First-principles data

With DFT-r2SCAN, we obtain for phosphorus on the selenium site (site 3 of 4) in trigonal NbSn4S6Se4 (P3m1) (1-in-12 replacement) (remark: doubtful: it includes the strain energy of another functional's geometry) a substitutional energy of 1.94 eV. Calculations on zinc on the gallium site (site 3 of 4) in monoclinic Ga4Al3AsSb6 (Cm) (1-in-12 replacement) with DFT-r2SCAN yield a substitutional energy of 0.51 eV. With rev-vdW-DF2, we obtain for arsenic on the silicon site (site 9 of 10) in trigonal SnGeSi10 (P3m1) (1-in-40 replacement) (remark: doubtful: it includes the strain energy of another functional's geometry) a substitutional energy of 0.62 eV. With optB86b-vdW, we obtain for cadmium on the silver site in β-AgAlO2 (1-in-8 replacement) (remark: doubtful: it includes the strain energy of another functional's geometry) a substitutional energy of -0.84 eV. With SevenNet-l3i5 (machine-learned potential), we obtain for oxygen on the carbon site (next to 2 Hf and 4 Zr) in orthorhombic HfZr6C2N5 (Imm2) (1-in-4 replacement) a substitutional energy of -2.98 eV. Calculations on Cu substituting for Pd (4-fold site) in La2Pd3AgP4 (C222) (1 in 9) with DFT-HSE06 yield a substitutional energy of 0.87 eV. With PET-MAD-S 1.6 (machine-learned potential), we obtain for P substituting for N (next to 3 Mo and 2 Zr) in ZrMoN2 (P-6m2) (1 in 16) a substitutional energy of 1.10 eV. With DFT-HSE06, we obtain for zirconium on the scandium site (next to 10 In and 2 Sc) in triclinic Sc3In7 (P-1) (1-in-9 replacement) a substitutional energy of 0.15 eV. With r2SCAN+D3(BJ), we obtain for arsenic on the bismuth site in triclinic Sr2HgPBi (P-1) (1-in-6 replacement) (remark: doubtful: it includes the strain energy of another functional's geometry) a substitutional energy of -0.24 eV. Calculations on copper on the tin site in chalcopyrite CdSnAs2 (1-in-8 replacement) with DFT-PBEsol yield a substitutional energy of 1.58 eV. Calculations on Au substituting for Si in hexagonal WSi2 (P6222) (1 in 18) with DFT-r2SCAN yield a substitutional energy of 1.51 eV. Calculations on Cd substituting for Ag (next to 6 Ag and 6 Co) in Co5Ag3 (P1) (1 in 12) with DFT-HSE06 (remark: doubtful: it includes the strain energy of another functional's geometry) yield a substitutional energy of -0.19 eV. With SevenNet-0 (machine-learned potential), we obtain for Ge substituting for Si in Mg3ZnSi2O8 (P-3m1) (1 in 6) a substitutional energy of 3.30 eV. Calculations on indium on the magnesium site in orthorhombic CaMgCu (Pbcm) (1-in-8 replacement) with DFT-PBEsol yield a substitutional energy of -0.61 eV. Calculations on carbon on the nitrogen site (1-fold site) in rhombohedral LiN3 (R-3m) (1-in-24 replacement) with rSCAN (remark: doubtful: it includes the strain energy of another functional's geometry) yield a substitutional energy of 2.71 eV. Calculations on zinc on the palladium site in L12 TiPd3 (1-in-24 replacement) with PBEsol+SOC yield a substitutional energy of 1.04 eV. With DFT-PBEsol, we obtain for manganese on the vanadium site in spinel FeV2O4 (1-in-8 replacement) a substitutional energy of 1.36 eV. With DFT-PBEsol, we obtain for As substituting for Si (next to 3 Co and 6 Zr) in ZrCoSi (P21/m) (1 in 12) a substitutional energy of -0.39 eV. Calculations on Pt substituting for Ni in Ru2NiCuAl4 (Cm) (1 in 4) with DFT-PBEsol yield a substitutional energy of -0.75 eV. Calculations on Zn substituting for Mg (site 5 of 5) in Mg15Co (P-6m2) (1 in 45) with DFT-PBEsol yield a substitutional energy of -0.04 eV. Calculations on palladium on the antimony site (site 2 of 3) in trigonal SbTe (P-3m1) (1-in-24 replacement) with DFT-r2SCAN (remark: doubtful: it includes the strain energy of another functional's geometry) yield a substitutional energy of 0.12 eV. With PET-MAD-S 1.6 (machine-learned potential), we obtain for hafnium on the barium site in monoclinic BaLaSi2 (P21/m) (1-in-8 replacement) a substitutional energy of 1.70 eV. Calculations on chlorine on the sulfur site (site 1 of 3) in trigonal ordered HfS1.5Se0.5 (P3m1) (1-in-12 replacement) with rev-vdW-DF2 yield a substitutional energy of -0.01 eV. With AM05, we obtain for potassium on the cesium site in tetragonal CsMg2Zn2As3 (P-4m2) (1-in-4 replacement) (remark: doubtful: it includes the strain energy of another functional's geometry) a substitutional energy of 0.22 eV. With PET-OMat-S (machine-learned potential), we obtain for Ca substituting for Sc in La2ScAlO6 (P21/c) (1 in 4) a substitutional energy of 3.51 eV. With mBEEF, we obtain for zirconium on the tantalum site (site 1 of 2) in 6R-TaSe2 (1-in-8 replacement) (remark: doubtful: it includes the strain energy of another functional's geometry) a substitutional energy of -1.78 eV. With r2SCAN+rVV10, we obtain for gallium on the nickel site in L12 Ni3Sn (1-in-24 replacement) a substitutional energy of 0.05 eV. With DFT-r2SCAN, we obtain for cadmium on the nickel site in L12 Ni3Fe (1-in-24 replacement) (remark: doubtful: it includes the strain energy of another functional's geometry) a substitutional energy of 1.56 eV. With MACE-MPA-0+D3(BJ) (machine-learned potential), we obtain for arsenic on the aluminum site in tetragonal RuAl2 (I4/mmm) (1-in-18 replacement) a substitutional energy of 1.13 eV. With DFT-PBEsol, we obtain for tantalum on the scandium site in orthorhombic ScPtGa (Pnma) (1-in-8 replacement) a substitutional energy of 1.85 eV. Calculations on cadmium on the palladium site (site 2 of 2) in orthorhombic NaPd3Ge2 (Imma) (1-in-18 replacement) with DFT-r2SCAN yield a substitutional energy of 1.71 eV. With DFT (LDA), we obtain for Ag substituting for Mg (site 4 of 7) in Mg14YSn (Amm2) (1 in 42) (remark: doubtful: it includes the strain energy of another functional's geometry) a substitutional energy of -0.38 eV.